Computed values

amorphous In-Ga oxide (In:Ga = 1:2), 24 In atoms, defect-free, quenched sample 4; r²SCAN (remark: not checked against measurements; a learned potential made the glass); site-averaged In 1s binding energy shift ΔE$_B$ neglecting final-state effects for the 10 atoms with a first coordination shell of 5 O, relative to the overall In average 0.05 eV; site-averaged In 1s binding energy shift ΔE$_B$ neglecting final-state effects for the 13 atoms with a first coordination shell of 6 O, relative to the overall In average -0.07 eV
amorphous indium gallium zinc oxide with an atomic ratio of In:Ga:Zn = 5:1:6, 30 In atoms, quenched, defect-free, sample ID 5; r²SCAN (remark: not checked against measurements; a learned potential made the glass); site-averaged In 1s binding energy shift ΔE$_B$ neglecting final-state effects for the 19 atoms with a first coordination shell of 5 O, relative to the overall In average 0.04 eV; site-averaged In 1s binding energy shift ΔE$_B$ neglecting final-state effects for the 10 atoms with a first coordination shell of 6 O, relative to the overall In average -0.06 eV